First-principles data

hexagonal Gd2O3 [P-3m1], (0001) surface, 11.9 Å film | DFT (PBE) | ionisation energy: 5.86 eV
ordered AlAs0.25Sb0.75 [Cm, monoclinic] | DFT-LDA | calculated smallest direct gap: 0.767 eV